DFT results

With DD-r²SCAN, we obtain for the $\mathrm{N_{O}}$-$\mathrm{Vac_{O}}$ complex in bixbyite In$_{2}$O$_{3}$ (space group Ia$\bar{3}$, #206) (N↑ − N↓ equivalent to 0 μB at q = +3 and 1 μB at q = +2, higher-lying local minimum at q = +2) (remark: one charge is never the lowest (negative U); the pair isn't bound at some charges; such values missed their lab check) a vertical photoionization energy (electron release from charge +2) of 1.29 eV.

With DD-r²SCAN, we obtain for the $\mathrm{Lu_{Hf}}$-$\mathrm{Lu_{Hf}}$ complex in monoclinic HfO$_{2}$ (N↑ − N↓ equivalent to 1 μB at q = -1 and 0 μB at q = -2, higher-lying local minimum at q = -2) (remark: one charge is never the lowest (negative U); the pair isn't bound at some charges; the host also self-traps holes; such values missed their lab check) a vertical photoionization energy (hole release from charge -1) of 2.78 eV.

Calculations on the point defect $\mathrm{S_{O}}$ in ordered Hf$_{0.5}$Zr$_{0.5}$O$_{2}$ (space group Pc, #7) (2Hf+1Zr-coordinated O site (mean 2.11 Å), net spin polarization 1 μB in the +3 charge state and 0 μB in the +2 charge state, +3 state taken in its metastable configuration) with DD-r²SCAN (remark: one charge is never the lowest (negative U); the host also self-traps holes; such values missed their lab check) yield a vertical photoionization energy (hole release from charge +3) of 2.18 eV.

Calculations on the point defect $\mathrm{Y_{Zr}}$ in monoclinic O$_{2}$Zr (space group P2$_{1}$/c, #14) (N↑ − N↓ equivalent to 1 μB at q = 0 and 0 μB at q = -1) with HISS (remark: the same atoms are lower as another defect; the host also self-traps holes; such values missed their lab check) yield a vertical photoionization energy (hole release from charge 0) of 2.52 eV.

With HSE06 hybrid DFT, we obtain for the $\mathrm{O_{C}}$-$\mathrm{Sc_{Si}}$ complex in 4H-CSi (space group P6$_{3}$mc, #186) (hexagonal C site plus cubic (k) Si site, M(q = 0) = 1 μ_B, M(q = -1) = 0 μ_B) (remark: such energies were too low in their lab check) a vertical photoionization energy (electron release from charge -1) of 1.18 eV and a vertical emission energy if radiative (hole capture at charge -1) of 1.96 eV.